crystal & space group & system & method & remark & result \\
\hline
ordered Hf0.5Zr0.5O2 & Pc, No. 7 & substitutional silver on the hafnium site (Ag(Hf)), polar orthorhombic phase, Hf and Zr in alternate (001) planes, charge 0, spin 1/2, about C1 symmetry, nucleus: O with 1 Ag at 2.06 Å, 2 Zr at 2.15 to 2.31 Å and 1 Hf at 2.19 Å, 2.64 Å from the atom with the most spin & hybrid DFT (HSE06) & - & isotropic hyperfine interaction with the oxygen-17 nucleus -4.49 MHz; electron–nuclear dipolar coupling constant T for ¹⁷O (A∥ = A_iso + 2T) -2.98 MHz; ¹⁷O nuclear quadrupole coupling e²Qq/h -5.07 MHz; asymmetry parameter of the electric-field-gradient (EFG) tensor 0.21; integrated spin magnetization in the atom's Voronoi volume 0.015 electrons; atomic s spin population ρ_s (PAW sphere) 0.001 electrons \\
monoclinic HfO2 & P21/c & Zr on Hf's site next to interstitial O, charge +1, spin 1/2, about C1 symmetry, nucleus: O with 1 O at 1.37 Å, 1 Zr at 2.18 Å and 2 Hf at 2.58 to 2.78 Å, part of the defect and with the most spin & PBEsol on HSE06 geometries & this charge is never the stable one & isotropic hyperfine interaction with the oxygen-17 nucleus -20.2 MHz; electron–nuclear dipolar coupling constant T for ¹⁷O (A∥ = A_iso + 2T) -82.6 MHz; integrated spin magnetization in the atom's Voronoi volume 0.453 electrons \\
alpha-Al2O3 & - & substitutional rhodium on the aluminum site (Rh(Al)), charge -3, spin 1/2, about C1 symmetry, nucleus: O with 4 Al at 1.85 to 2.00 Å, 2.97 Å from the atom with the most spin & r2SCAN on HSE06 geometries & this charge is never the stable one; in a test radical the isotropic part was over 25% off the all-electron value & isotropic hyperfine interaction with the oxygen-17 nucleus -18.4 MHz; electron–nuclear dipolar coupling constant T for ¹⁷O (A∥ = A_iso + 2T) -2.68 MHz \\
beta-Ga2O3 & - & complex formed by substitutional beryllium on the gallium site and a vacant oxygen site (Be(Ga)–Va(O)), charge 0, spin 1/2, on the Ga site with 4 O at a mean 1.84 Å and the O site with 3 Ga at a mean 1.91 Å, about Cs symmetry, nucleus: O with 4 Ga at 1.87 to 2.11 Å, 2.01 Å from the atom with the most spin, mean of 2 alike & DD-PBE0 on HSE06 geometries & this charge is never the stable one & isotropic hyperfine interaction with the oxygen-17 nucleus -50.9 MHz; electron–nuclear dipolar coupling constant T for ¹⁷O (A∥ = A_iso + 2T) -4.85 MHz; ¹⁷O nuclear quadrupole coupling e²Qq/h -2.21 MHz; integrated spin magnetization in the atom's Voronoi volume 0.042 electrons \\
baddeleyite (ZrO2) & - & substitutional vanadium on the zirconium site, charge -2, spin 3/2, about C1 symmetry, nucleus: O with 2 Zr at 2.00 to 2.03 Å and 1 V at 2.09 Å, 2.09 Å from the atom with the most spin & r2SCAN on HSE06 geometries & in a test radical the isotropic part was over 25% off the all-electron value & isotropic hyperfine interaction with the oxygen-17 nucleus 0.17 MHz; electron–nuclear dipolar coupling constant T for ¹⁷O (A∥ = A_iso + 2T) 0.45 MHz \\
HfSiO4 & I41/amd & Fe on Hf's site, charge 0, spin 3, about C1 symmetry, nucleus: O with 1 Si at 1.63 Å, 1 Fe at 1.99 Å and 1 Hf at 2.23 Å, 1.99 Å from the atom with the most spin, mean of 2 alike & PBEsol on HSE06 geometries & the ground state is unsure; not a gapped ground state in this method & isotropic hyperfine interaction with the oxygen-17 nucleus -13.0 MHz; electron–nuclear dipolar coupling constant T for ¹⁷O (A∥ = A_iso + 2T) -1.76 MHz; integrated spin magnetization in the atom's Voronoi volume 0.119 electrons \\
B1 MgO & - & substitutional rhodium on the magnesium site (Rh(Mg)), charge +2, spin 1/2, about D4h symmetry, nucleus: O with 6 Mg at 2.05 to 2.13 Å, 4.68 Å from the atom with the most spin, mean of 8 alike & PBEsol on HSE06 geometries & - & isotropic hyperfine interaction with the oxygen-17 nucleus -0.22 MHz; electron–nuclear dipolar coupling constant T for ¹⁷O (A∥ = A_iso + 2T) -0.62 MHz; ¹⁷O nuclear quadrupole coupling e²Qq/h -0.33 MHz; integrated spin magnetization in the atom's Voronoi volume 0.003 electrons \\
low quartz (SiO2) & - & substitutional technetium on the silicon site (Tc(Si)), charge 0, spin 1/2, about C2 symmetry, nucleus: O with 1 Si at 1.62 Å and 1 Tc at 1.86 Å, 1.86 Å from the atom with the most spin, mean of 2 alike & r2SCAN on HSE06 geometries & the ground state is unsure; in a test radical the isotropic part was over 25% off the all-electron value & isotropic hyperfine interaction with the oxygen-17 nucleus -9.81 MHz; electron–nuclear dipolar coupling constant T for ¹⁷O (A∥ = A_iso + 2T) -11.6 MHz \\
rutile TiO2 & P42/mnm & Y on Ti's site, charge 0, spin 1/2, about C1 symmetry, nucleus: O with 3 Ti at 1.95 to 1.99 Å, 2.73 Å from the atom with the most spin & r2SCAN on HSE06 geometries & in a test radical the isotropic part was over 25% off the all-electron value & isotropic hyperfine interaction with the oxygen-17 nucleus -7.98 MHz; electron–nuclear dipolar coupling constant T for ¹⁷O (A∥ = A_iso + 2T) -6.05 MHz \\
alpha-quartz GeO2 & P3121, No. 152 & complex formed by substitutional aluminum on the germanium site and substitutional nitrogen on the oxygen site (Al(Ge)–N(O)), charge +1, spin 1/2, about C1 symmetry, nucleus: O with 1 N at 1.33 Å and 1 Ge at 1.88 Å, part of the defect, 1.33 Å from the atom with the most spin & DD-PBE0 on HSE06 geometries & - & isotropic hyperfine interaction with the oxygen-17 nucleus -40.3 MHz; electron–nuclear dipolar coupling constant T for ¹⁷O (A∥ = A_iso + 2T) -51.2 MHz; ¹⁷O nuclear quadrupole coupling e²Qq/h -12.8 MHz; integrated spin magnetization in the atom's Voronoi volume 0.278 electrons \\